Simulation summary

* β-Si3N4, boron atom occupying a silicon lattice site paired with an oxygen atom occupying a nitrogen lattice site, N site, CN = 3 (Si), d_avg = 1.74 Å, M = 1 μB (q = -1), 0 μB (q = -2), metastable at q = -2: DFT-HSE06 (remark: one charge is never the lowest (negative U); the pair isn't bound at some charges) E(−/2−) - E_VBM 5.24 eV, E_CBM - E(−/2−) 0.53 eV
* rutile SnO2 (P42/mnm), Cu on Sn's site, net spin 4 μB at charge +1 and 3 μB at charge 0, in a metastable form at charge 0: DD-r2SCAN (remark: the spin is unsure) E(+/0) - E_VBM 1.08 eV, E_CBM - E(+/0) 2.91 eV
* cubic MgO (No. 225), platinum atom occupying a magnesium lattice site, total magnetic moment 1 μB for q = +1 and 2 μB for q = 0: HISS (remark: this method missed its lab check) E(+/0) - E_VBM 3.87 eV, E_CBM - E(+/0) 3.94 eV
* tetragonal MgZnSe2 (No. 115), bismuth atom occupying a zinc lattice site, chemically ordered alloy: DFT-HSE06 (remark: spin-orbit coupling matters here, and is left out; the host's gap may be too narrow) E(+/0) - E_VBM 2.24 eV, E_CBM - E(+/0) 0.71 eV, E(0/−) - E_VBM 2.65 eV, E_CBM - E(0/−) 0.29 eV
* InAl3P4 (P-43m), Ir on In's site, an ordered alloy: DFT-HSE06 (remark: spin-orbit coupling matters here, and is left out; less sure for a partly filled d or f shell; a charge may not be stable; the host's gap may be too narrow) E(−/2−) - E_VBM 2.39 eV, E_CBM - E(−/2−) 0.01 eV
* Ag on Pd's site in free-standing monolayer PdS2 (pentagonal): r2SCAN+rVV10 (remark: such values missed their lab check) E(+/0) - E_VBM -0.04 eV, E_CBM - E(+/0) 1.48 eV, (+1/0) charge transition level relative to the vacuum level -5.80 eV, E(0/−) - E_VBM 1.40 eV, E_CBM - E(0/−) 0.04 eV, (0/-1) charge transition level relative to the vacuum level -4.35 eV
* zinc-blende GaP (F-43m), Ir on Ga's site: DFT-HSE06 (remark: spin-orbit coupling matters here, and is left out; less sure for a partly filled d or f shell; a charge may not be stable) E(2+/+) - E_VBM 0.08 eV, E_CBM - E(2+/+) 2.18 eV
* Zr_Mo with adjacent adsorbed H in monolayer 2H-MoTe2 without substrate: dielectric-dependent range-separated hybrid r2SCAN (remark: the same atoms are lower as another defect; such values missed their lab check) E(0/−) - E_VBM 0.79 eV, E_CBM - E(0/−) 1.11 eV, (0/-1) charge transition level relative to the vacuum level -4.61 eV